formula  symmetry  case  functional  remark  result
Y4Ni3RuGa  Cm  -  r²SCAN  -  D_calc 6.639 g/cc; mean NN distance 2.633 Å; unit-cell parameter a 10.22 Å; b 4.116 Å; c-axis length 8.888 Å; angle between the a and c axes of the conventional cell 110.0 deg
Zr3Al2O  P4132  sulfur substituting for oxygen, substituted fraction x = 1/4  r²SCAN  doubtful  energy of substitution 2.50 eV
BaMg2Sb2  C2/c  arsenic substituting for antimony, substituted fraction x = 1/16  MACE-MPA-0 (machine-learned potential)  -  energy of substitution -0.38 eV
calcium monoaluminate (CaAl2O4)  P21/m  bismuth substituting for calcium, substituted fraction x = 1/4  r2SCAN+D3(BJ)  -  computed widest band gap in the vicinity of the Fermi level 2.500 eV; computed gap between the highest occupied and lowest unoccupied levels 1.284 eV
ordered Sc0.25In0.25Ga0.5N  C2/m  silicon substituting for gallium, substituted fraction x = 1/8  v2-sregTM  -  computed widest band gap in the vicinity of the Fermi level 1.656 eV; computed gap between the highest occupied and lowest unoccupied levels 0.000 eV
YRhAu2  I-4m2  (100) surface, 6.2-Å-thick slab  r²SCAN  -  mean NN distance 2.851 Å; slab thickness between the outermost nuclei 4.357 Å; shortest interatomic distance 2.780 Å
Hf3RhCoCuAl3  P-6  -  v2-sregTM  doubtful: the average over energy may be far from the value at the Fermi level itself, and can even change the other way  density of states within about 0.4 eV of the Fermi energy 0.408 states/eV per atom
La2Zn2Al3  P21/m  neutral aluminum vacancy (9-fold site), vs. pure elements, 28 atoms/cell  r²SCAN  -  formation energy 1.49 eV